Simulation summary

We ran r2SCAN + SOC on Al2Ni9Mn (space group P4/mmm, no. 123) and found that its orbital moments (spins along c, Mn) is 0.013 μB and its orbital moments (spins along a, Mn) is 0.013 μB. When MnTiO4 (space group P2/c) is calculated with r2SCAN + SOC, the orbital moments (spins along b, Mn) is -0.015 μB and the orbital moments (spins along c, Mn) is -0.014 μB. We ran r2SCAN + SOC on CrMo4Ti (space group C2/m, no. 12) and found that its orbital moments (spins along [0.41 0 1], Ti) is -0.004 μB, its orbital moments (spins along [0.41 0 1], Cr) is -0.006 μB and its orbital moments (spins along b, Cr) is -0.004 μB. When TcBaF6 (space group R-3, no. 148) is calculated with r2SCAN + SOC, the orbital moments (spins along c, Tc) is -0.047 μB, the orbital moments (spins along c, F) is 0.003 μB, the orbital moments (spins along a, Tc) is -0.054 μB and the orbital moments (spins along a, F) is 0.003 μB. When ScCo2NiB (space group P4/mmm) is calculated with r2SCAN + SOC, the orbital moments (spins along c, Co) is 0.036 μB. When RuFe4V5 (space group P4/mmm, no. 123) is calculated with r2SCAN + SOC, the orbital moments (spins along c, Ru) is 0.015 μB and the orbital moments (spins along a, Ru) is 0.018 μB. When Nb3Cr2Mn7 (space group R-3m) is calculated with r2SCAN + SOC, the orbital moments (spins along c, Cr) is -0.015 μB and the orbital moments (spins along a, Cr) is -0.015 μB. When Ir3Rh5Co2 (space group C2/m, no. 12) is calculated with r2SCAN + SOC, the orbital moments (spins along [0.70 0 1], Co) is 0.096 μB. When Ti4CrMn5 (space group P4/mmm) is calculated with r2SCAN + SOC, the orbital moments (spins along c, Cr) is -0.015 μB and the orbital moments (spins along a, Cr) is -0.016 μB. We ran r2SCAN + SOC on CoZrGe (space group Pnma, no. 62) and found that its orbital moments (spins along b, Zr) is 0.000 μB and its orbital moments (spins along a, Zr) is 0.003 μB. When Co3La2 (space group Fdd2, no. 43) is calculated with r2SCAN + SOC, the orbital moments (spins along c, La) is -0.014 μB and the orbital moments (spins along b, La) is -0.020 μB. When CuMnSe2 (space group P-42m) is calculated with r2SCAN + SOC, the orbital moments (spins along c, Mn) is 0.024 μB, the orbital moments (spins along c, Se) is 0.016 μB, the orbital moments (spins along a, Mn) is 0.020 μB and the orbital moments (spins along a, Se) is 0.014 μB. When 1T-VS2 (space group P-3m1) is calculated with r2SCAN + SOC, the orbital moments (spins along c, S) is 0.002 μB and the orbital moments (spins along b, S) is 0.002 μB. When IrCo (space group Pnma, no. 62) is calculated with r2SCAN + SOC, the orbital moments (spins along b, Co) is 0.092 μB, the orbital moments (spins along b, Ir) is 0.008 μB, the orbital moments (spins along a, Co) is 0.080 μB and the orbital moments (spins along a, Ir) is 0.005 μB. When Pt2PdV (space group I4/mmm, no. 139) is calculated with r2SCAN + SOC, the orbital moments (spins along [110], Pd) is 0.009 μB and the orbital moments (spins along [1 −1 0], Pd) is -0.012 μB. When VCoNiIr (space group Pmmm) is calculated with r2SCAN + SOC, the orbital moments (spins along b, V) is -0.018 μB, the orbital moments (spins along b, Ni) is 0.001 μB, the orbital moments (spins along b, Ir) is 0.049 μB and the orbital moments (spins along c, V) is -0.026 μB. When LiNbO3-type ScFeO3 is calculated with r2SCAN + SOC, the orbital moments (spins along c, Fe) is 0.016 μB and the orbital moments (spins along a, Fe) is 0.016 μB. We ran r2SCAN + SOC on CuIrNi14 (space group Amm2, no. 38) and found that its orbital moments (spins along a, Ir) is 0.098 μB, its orbital moments (spins along a, Cu) is -0.004 μB and its orbital moments (spins along b, Ir) is 0.073 μB. When GdOCl (space group P4/nmm, no. 129) is calculated with r2SCAN + SOC, the orbital moments (spins along c, Gd) is 0.017 μB and the orbital moments (spins along a, Gd) is 0.015 μB. When Ni3FeY2Ge4 (space group P-4m2, no. 115) is calculated with r2SCAN + SOC, the orbital moments (spins along c, Fe) is 0.051 μB and the orbital moments (spins along a, Fe) is 0.079 μB. We ran r2SCAN + SOC on Pd6NiCo2 (space group C2/m, no. 12) and found that its orbital moments (spins along [−0.55 0 1], Co) is 0.099 μB and its orbital moments (spins along [−0.55 0 1], Ni) is 0.072 μB. When InCoHf (space group Cmcm, no. 63) is calculated with r2SCAN + SOC, the orbital moments (spins along c, Hf) is -0.008 μB, the orbital moments (spins along a, Hf) is -0.007 μB and the orbital moments (spins along a, Co) is 0.052 μB. When CuRh4Ni (space group P4/mmm, no. 123) is calculated with r2SCAN + SOC, the orbital moments (spins along a, Cu) is 0.003 μB. We ran r2SCAN + SOC on KLiMnI4 (space group I-4) and found that its orbital moments (spins along c, Mn) is 0.039 μB, its orbital moments (spins along c, I) is 0.002 μB, its orbital moments (spins along [430], Mn) is 0.018 μB and its orbital moments (spins along [430], I) is 0.003 μB. When Rh9CrMg2 (space group P4/mmm, no. 123) is calculated with r2SCAN + SOC, the orbital moments (spins along c, Cr) is 0.021 μB and the orbital moments (spins along a, Cr) is 0.015 μB. We ran r2SCAN + SOC on FeCa2AsO6 (space group P4mm, no. 99) and found that its orbital moments (spins along c, Fe) is 0.014 μB and its orbital moments (spins along a, Fe) is 0.017 μB. We ran r2SCAN + SOC on NiCo2Sc4 (space group R-3m, no. 166) and found that its orbital moments (spins along a, Co) is 0.033 μB, its orbital moments (spins along a, Ni) is 0.010 μB, its orbital moments (spins along [0.50 1 0.12], Co) is 0.033 μB and its orbital moments (spins along [0.50 1 0.12], Ni) is 0.011 μB. When Co4Fe2Ge2C (space group I4/mmm, no. 139) is calculated with r2SCAN + SOC, the orbital moments (spins along c, Fe) is 0.049 μB, the orbital moments (spins along c, C) is 0.007 μB and the orbital moments (spins along a, Fe) is 0.045 μB. We ran r2SCAN + SOC on CuFe3 (space group Cmmm, no. 65) and found that its orbital moments (spins along a, Cu) is 0.011 μB. When Cr4MoZr (space group F-43m, no. 216) is calculated with r2SCAN + SOC, the orbital moments (spins along b, Cr) is -0.016 μB. We ran r2SCAN + SOC on MnBi2LiO6 (space group R3, no. 146) and found that its orbital moments (spins along c, Mn) is -0.017 μB and its orbital moments (spins along a, Mn) is -0.018 μB. When Al2Ir2CoMnV2 (space group P-4m2, no. 115) is calculated with r2SCAN + SOC, the orbital moments (spins along c, V) is -0.002 μB, the orbital moments (spins along c, Mn) is 0.031 μB, the orbital moments (spins along c, Co) is 0.024 μB, the orbital moments (spins along a, V) is 0.009 μB, the orbital moments (spins along a, Mn) is 0.015 μB and the orbital moments (spins along a, Co) is 0.028 μB.